Within GGA-PBEsol, Hf_Ti in TiW [#65] (on 1 of 16 sublattice sites) is found to have a lattice constant a of 3.147 Å, a lattice parameter b of 4.516 Å, a c-axis length of 4.438 Å, an average nearest-neighbor distance at the 8-coordinate dopant site of 2.780 Å and a volumetric strain based on volume per atom of 0.853 %. Within GGA-PBE, GeSi [#156] is found to have a lattice constant a of 3.948 Å and a c-axis length of 6.501 Å.